Formula, Symmetry, Case, Method, Remark, Computed energy band gap [eV]
monoclinic IrPZr2, No. 11, -, SG4, -, 0.00
WSi3C4, Fmm2, -, DFT-PBEsol, -, 0.00
tetragonal Ga2GeMgN4(100) surface, No. 121, 11.4 Å thick film, DFT-PBEsol, doubtful: the gap is so narrow that the bands may be crossed or inverted, 0.12
Ba4SiGe, R-3m, -, OFR2, doubtful: the gap is so narrow that the bands may be crossed or inverted, 0.07
AuCu I(101) surface, -, 11.1 Å thick film, r²SCAN+SOC, -, 0.00
monoclinic CdCu2GeS3Se, No. 8, -, mBEEF, -, 0.72
Nb6Ni7, -, "(10-11)-oriented film, ~8 Å thick", DFT-HSE06, -, 0.00
LaIrSb, P-62m, -, DFT-PBEsol, -, 0.00
rhombohedral C3NbTa2W, No. 160, -, vdW-DF-cx, -, 0.00
rhombohedral Ge6InTe8, No. 148, "2D form, 2-layer stack", HSE12s, -, 0.00
tetragonal Ge2MnSc2, No. 127, -, HISS, not the ground state, 0.00
hexagonal Co6Sn6Ti, No. 191, -, BEEF-vdW, -, 0.00
orthorhombic Hg2MgSeTe3Zn, No. 25, -, HSEsol, -, 1.00
monoclinic OsRuTa6, No. 12, -, DFT-PBEsol, -, 0.00
monoclinic Ba3Ge2Zn4(010) surface, No. 12, 8.8 Å thick film, DFT-HSE06, -, 0.00
rhombohedral AgBaF6(11-20) surface, No. 166, 7.5 Å thick film, DFT-PBEsol, -, 0.00
tetragonal B2Ta2W(100) surface, No. 127, 15.2 Å thick film, r²SCAN+SOC, -, 0.00
tetragonal Ir8Ru, No. 139, -, DFT-HSE06, -, 0.00
orthorhombic GeNi, No. 62, -, optB86b-vdW, -, 0.00
monoclinic Bi2Ni3Te2(110) surface, No. 12, 11.3 Å thick film, DFT (LDA), -, 0.00
AlIr2W, -, "(110)-oriented film, about 10 Å thick, with copper in place of the outermost aluminum", DFT-r2SCAN, -, 0.00
monoclinic Se4Ta2Ti, No. 12, -, DFT-HSE06, -, 0.00
Ir4Co, -, "(0001) film, about 11 Å thick ({111} on the underlying cubic axes), with Pt for the outermost Ir", LDA+SOC, -, 0.00
CsHg2GaTe4, I222, "(001) surface, 18.9 Å film", rMS-RPBEl, -, 1.66
trigonal Cu2Mg3Rh, No. 164, -, DFT-HSE06, -, 0.00
tetragonal Mg2ScZn(110) surface, No. 99, 4.4 Å thick film, HSEsol, -, 0.00
HfNb2Ge, -, "(001) film, about 8 Å thick (on the ordered crystal's own axes), with Zr for the outermost Nb", HSE12s, -, 0.00
Al2BiSb, -, "(110)-oriented film, about 9 Å thick, with arsenic in place of the outermost bismuth", HISS, -, 1.40
monoclinic Al5As3P2(100) surface, No. 5, 17.7 Å thick film, vdW-DF-cx, -, 0.49
trigonal In2Sn7(10-10) surface, No. 162, 14.8 Å thick film, DFT-HSE06, -, 0.00
cubic MgTiZn2(110) surface, No. 225, 8.9 Å thick film, r²SCAN+D3(BJ), -, 0.00
tetragonal Mg8S6SeTe, No. 121, -, DFT-r2SCAN, -, 2.84